## amorphous In-Ga-O with In:Ga = 3:1, O atom (bonded to 4 In; to 3 In without the defect; 3.57 Å from the defect) at interstitial H (charge -1; as H on metal; nearest metals In at 1.8 Å, In at 2.1 Å, In at 2.3 Å, In at 2.8 Å and In at 3.5 Å)
r2SCAN meta-GGA results
remark: such values missed their lab check; a learned potential made the glass; usually not the lowest form at this charge
quadrupole coupling C_Q of ¹⁷O: 2.60 MHz
field-gradient asymmetry η: 0.16

## clean Si(001)-(2×1) surface, band of the scissor of GeH2 bonded to Ge (mixed with the scissor of GeH2 bonded to two Ge; one mode per cell) at the reacting site after the step Ge2H6(g) → Ge2H5* + H* (at the two atoms of one dimer (bare Ge and bare Ge)), in-plane cell area of 2.4 nm²
DFT (PBEsol) results
remark: the product may have lower forms
harmonic wavenumber: 798 cm-1

## a-HfO2 with F coverage of 6.7 nm⁻², surface Hf atom (bonded to 3 O and 4 F, and to N of the adsorbate; 2.6 Å below the adsorbate-free surface's top heavy atom) beside intact adsorbed Hf(NMe2)4, surface coverage 0.84 nm⁻²
PBEsol ΔSCF on r2SCAN+rVV10 geometries results
remark: its lab check passed, but had no case like this; one small patch, and a learned potential made the glass; the surface is metastable, as it has a lower form; less sure for a transition metal in a compound
core-level Hf 4f7/2 binding-energy shift (relative to the substrate's own line): 0.55 eV

## bare NiO(100), etch step CH2F2(g) → CH2F (on 1 Ni and 1 O) + F (on 1 Ni) (CH2F2 breaking its C-F bond), 1.38 nm² cell
r2SCAN+rVV10 results
remark: no Hubbard U
F-C distance at the transition state (a bond that the reaction breaks): 2.06 Å
lower bound on the transition state's imaginary frequency: 515 cm-1